| Formula | Space group | Functional | Formation energy [eV atom⁻¹] |
|---|---|---|---|
| tetragonal RuCo3 | #139 | r2SCAN | 0.14 |
| orthorhombic Al2Au3 | #62 | r2SCAN | -0.33 |
| Cu2TaS4 | P-42m | r²SCAN+rVV10 | -0.63 |
| PdGa2I4Br2Cl2 | C2/m | r²SCAN+rVV10 | -0.75 |